First-principles data

Crystal  Symmetry  Case  Method  Remark  Result
HfZrO4 (HZO)  Pc, monoclinic  C incorporated on the O sublattice, polar orthorhombic phase, Hf and Zr in alternate (001) planes, charge -2, on the O site with 2 Hf at 2.12 to 2.24 Å and 2 Zr at 2.15 to 2.26 Å, atom: Zr with 1 C at 2.10 Å and 6 O at 2.11 to 2.32 Å, 2.1 Å from the defect  PBEsol ΔSCF on r2SCAN geometries  such values missed their lab check, which had only other elements  ΔBE(Zr 3d) vs. defect-free bulk -1.51 eV
monoclinic zirconium dioxide  P21/c, monoclinic  vacancy–Ga complex (v_O–Ga_Zr), charge +1, on the O site with 3 Zr at 2.05 to 2.16 Å, atom: Zr with 6 O at 2.04 to 2.24 Å, 2.2 Å from the defect  HSE06 ΔSCF on r2SCAN geometries  such values missed their lab check, which had only other elements  ΔBE(Zr 3d) vs. defect-free bulk 0.39 eV
zircon-type ZrSiO4  -  H at an interstitial site, charge +1, atom: Zr with 8 O at 2.09 to 2.49 Å, 2.9 Å from the defect  HSE06 ΔSCF on r2SCAN geometries  such values missed their lab check, which had only other elements  ΔBE(Zr 3d) vs. defect-free bulk 0.48 eV
amorphous ZrO2 on an amorphous Al2O3 substrate  -  Zr atom (bonded to 7 O at 2.01 to 2.72 Å; 3.9 Å from the defect's centre; 1.6 Å into the amorphous ZrO2 from the interface) at interstitial H (charge +1; 1.6 Å into the amorphous Al2O3 from the interface) in a stack  r2SCAN ΔSCF on HSE06 geometries  atoms' shifts narrowly missed their lab check; one small model of the interface  Zr 3d core-level shift (CLS) referenced to the same atom in the defect-free cell 0.30 eV
(100)-oriented orthorhombic Hf0.5Zr0.5O2 on amorphous SiO2  -  Zr atom (bonded to 1 H at 1.97 Å and 7 O at 2.03 to 2.38 Å; bonded to the added H; 1.0 Å into the orthorhombic Hf0.5Zr0.5O2 from the interface) at interstitial H (charge -1; 1.1 Å into the orthorhombic Hf0.5Zr0.5O2 from the interface) in a stack  HSE06 ΔSCF  atoms' shifts narrowly missed their lab check; one small model of the interface; the alloy is an ordered stand-in  Zr 3d core-level shift (CLS) referenced to the same atom in the defect-free cell -0.74 eV